First-principles data

As measured, PtS (cooperite, P42/mmc) has a density of 10.254 g/cm³ (X-ray). r2SCAN+D4 gives PtS (P42/m) a crystal density of 11.06 g cm⁻³ and a formation energy with respect to competing phases of 23 meV atom⁻¹.
r2SCAN, of the electrons alone predicts that Ba2NCl (R-3m) has an optical anisotropy Δn of 0.160 and a refr. index of 2.175.
r2SCAN+rVV10 predicts that Cd3PCl3 (P-3m1) has a formation energy per atom of -1.0 eV per atom.
r2SCAN+rVV10 predicts that Al3Ga2K2F13 (C2/m) has a formation energy per atom of -3.3 eV per atom.
Experiment gives MoO3 (Pnma) a refractive index of 2.3. r2SCAN, of the electrons alone predicts that MoO3 (Pc) has a refr. index of 2.290 and an optical anisotropy Δn of 0.254.
r2SCAN+rVV10 gives AgInS2 (R-3m) a CBM effective mass of 0.37 mₑ.
r2SCAN+U gives NbFe2LiO6 (R-3) a net magnetization of 0.0 μB per atom.
r2SCAN+D4 gives GeNCl (Pmmn) a theoretical electronic band gap of 2.3 eV.